Simulation summary

Calculations on Cd-doped wurtzite ZnO with Cd on 16.7% of cation sites (no applied stress, one SQS realization with cell contents Zn40Cd8O48) with hybrid DFT (HSE06) (remark: the same calculation in r2SCAN+rVV10 missed its lab check) yield an optical permittivity perpendicular to c of 3.89 and an optical permittivity along c of 3.94.
With transition-state theory on r2SCAN+rVV10, we obtain for MoCl5 adsorbed on a full inhibitor layer of trimethoxy(propyl)silane (bound by Si(nPr)(OMe)3 + H* → SiC5H13O2* + CH4O; 2.8 per nm²), less one molecule per cell, on a-SiO2 slab with 4.1 surface OH per nm² (10 Pa gas pressure, 1.45 nm² cell) (remark: not checked against measurements; one patch of a glass that a learned potential made; the slab has a lower form; with estimated vibrations) a log10 of the equilibrium fractional coverage by the intact molecule, ignoring reactions (400 °C) of -5.6.
With r2SCAN+rVV10, we obtain for In-doped wurtzite Al0.67Sc0.33N with In on 16.7% of cation sites (no applied stress, one SQS realization with cell contents Al24Sc16In8N48) a longitudinal sound speed along c at open circuit of 7.76 km/s.
With optB88-vdW//rev-vdW-DF2, we obtain for BBB(a) → B2(a) + B(a) on the Al-terminated (110) face of Al3Ta (remark: not checked against measurements) a reaction energy (each species adsorbed separately) of 0.99 eV.
Calculations on a substitutional Ru impurity at the Ge site in α-GeTe with hybrid DFT (HSE06) yield a distance from the Ru atom to its nearest neighbour, Te (charge 0) of 2.66 Å, a displacement of the Ru atom from the lattice site (charge 0) of 0.24 Å, a distance from the Ru atom to its nearest neighbour, Ge (charge -3) of 2.43 Å, a displacement of the Ru atom from the lattice site (charge -3) of 3.04 Å, a distance from the Ru atom to its nearest neighbour, Ge (charge -4) of 2.40 Å and a displacement of the Ru atom from the lattice site (charge -4) of 2.88 Å.
With r2SCAN on HSE06 geometries, we obtain for a substitutional O impurity at the C site adjacent to a Si vacancy defect in 3C-SiC (F-43m, #216) (3C polytype, charge -1, spin 1/2, about Cs symmetry, nucleus: C with 3 Si at 1.83 Å, with the most spin) (remark: in a test radical the isotropic part was over 25% off the all-electron value) an isotropic ¹³C hyperfine coupling a of 170 MHz and an axial ¹³C hyperfine coupling b (A∥ = a + 2b) of 57.5 MHz.
Calculations on the reaction AlH(CH3)I* → Al(CH3)I* + H* on Al-terminated Al3Ti(110) with rev-vdW-DF2 yield a Al-H distance in the transition state (breaking bond) of 3.06 Å, a magnitude of the transition state's imaginary frequency (rigid slab) of 443 cm-1, a net Bader charge on the adsorbate in the transition state of -1.20 e and a zero-point correction to the forward barrier of -0.06 eV.
Calculations on a C atom (in C2H6N; bonded to 3 H and N; one of 2 alike) of the adsorbed product of the step SiMe3(NMe2) → SiMe3* + NMe2* on clean anatase TiO2(101) (coverage 0.86 × 10¹⁴ cm⁻²) with r2SCAN ΔSCF on r2SCAN+rVV10 geometries (remark: its lab check passed, but had no case like this; the product may have lower forms) yield a core-level C 1s binding energy (from the vacuum level of the adsorbate-free surface, calibrated to one measured line) of 290.53 eV.
With RPBE on rescaled rev-vdW-DF2 geometries, we obtain for Ru in place of one Ti atom 0.6 Å below the Si/Ti-terminated C54-TiSi2(131) surface (axes a < b < c) (remark: the same calculation in rev-vdW-DF2 missed its lab check on pure metals) a substitution energy (Ru taken from solid Ru, Ti returned to solid Ti) of -0.31 eV and a segregation energy (from the like site 4.6 Å deep, negative if this site is favored) of -0.55 eV.
With DLPNO-CCSD(T)/CBS//B3LYP-D4 plus ωB97M-V/SMD solvation, we obtain for Si–N bond cleavage by aqueous OH⁻ in the silicon nitride cluster model Si(OH)3-NHSiH3 (1 M etchant, 3 more waters treated explicitly, associative channel) (remark: this method missed its lab check; the change with temperature is unreliable; ωB97M-V's Si-N barriers are far below those from measured etch rates) a log10 of the Eyring rate per bond in s⁻¹ (80 °C, 1 mol/L of etchant) of 3.6.
Calculations on an In atom (bonded to 6 O and 1 H; to 6 O without the defect; 2.02 Å from the defect) at interstitial H (charge -1; as H on metal; nearest metals In at 1.9 Å, In at 2.0 Å, In at 2.2 Å, In at 3.2 Å and Zn at 3.3 Å) in In-Zn-O in the amorphous phase (In:Zn at. ratio 5:1) with DFT (r2SCAN) (remark: such values missed their lab check, which had only other elements; a learned potential made the glass; usually not the lowest form at this charge) yield a quadrupole coupling C_Q of ¹¹⁵In of -91 MHz and a field-gradient asymmetry η of 0.81.
Calculations on a knocked-on silicon atom in Si (Fd-3m, #227) (PKA coordinated by 4 Si, 144-atom supercell, 0 K, recoil direction [0.29 0 -1], 44° from the direction to a bonded neighbor, impact parameter 1.4 Å with the Si atom 4.3 Å ahead, single trajectory, PKA energy 24.8 eV) with r2SCAN molecular dynamics yield a potential energy over the perfect crystal's (at 3.47 fs) of 1.34 eV, a potential energy over the perfect crystal's (at 5.26 fs) of 2.84 eV, a potential energy over the perfect crystal's (at 8.07 fs) of 5.27 eV, a potential energy over the perfect crystal's (at 11.07 fs) of 6.48 eV, a potential energy over the perfect crystal's (at 16.33 fs) of 6.35 eV and a potential energy over the perfect crystal's (at 25.16 fs) of 10.27 eV.
Calculations on an extra Cu atom in amorphous Pd80Si20 (relaxed from the largest voids, mean over sites) with PBEsol on r2SCAN geometries (remark: the same calculation in r2SCAN missed its lab check; a learned potential made the glass; some hops end in hardly any well; single hops understate the barrier to diffusion) yield a barrier of the easiest single hop of 0.97 eV.
With r2SCAN+rVV10, we obtain for an isolated slab with 6 metal-atom layers built from bulk ferroelectric Pca21 HfO2 in the (010) orientation (polar axis ∥ c, double-sided HCl adsorption at 2 per 26 Å² per face) (remark: not checked against measurements) a change from the bulk in the spacing between cation layers 1 and 2 (counted from the surface, mean of both faces) of -1.7 %, a change from the bulk in the spacing between cation layers 2 and 3 (counted from the surface, mean of both faces) of 0.0 % and a change from the bulk in the spacing between cation layers 3 and 4 (counted from the surface, mean of both faces) of -0.4 %.
With hybrid DFT (HSE06), we obtain for a substitutional Ga impurity at the Hf site in ZrHfO4 (Pc, #7) (polar orthorhombic phase, Hf and Zr in alternate (001) planes, charge 0, spin 1/2, about C1 symmetry, nucleus: Hf with 7 O at 2.03 to 2.28 Å, 4.7 Å from the atom with the most spin) (remark: a lower, rearranged state exists) a net spin on the atom (in its Voronoi cell) of 0.001 electrons.
With transition-state theory on optB88-vdW//r2SCAN+rVV10, we obtain for MoCl5 adsorbed on a full inhibitor layer of butanoic acid (bound by nPrCOOH + NH2* → C4H7O2* + NH3; 4.3 per nm²) on amorphous Si3N4, surface groups: 4.3 NH2/nm² + 4.3 NH/nm² (1.16 nm² periodic slab model) (remark: not checked against measurements; its electronic state is in doubt; one patch of a glass that a learned potential made; the slab has a lower form; with estimated vibrations) a Arrhenius activation energy of molecular desorption (400 °C) of 0.70 eV, a log10 of the rate constant of molecular desorption in s⁻¹ (250 °C) of 9.8, a log10 of the rate constant of molecular desorption in s⁻¹ (400 °C) of 11.3 and a log10 of the rate constant of molecular desorption in s⁻¹ (550 °C) of 12.3.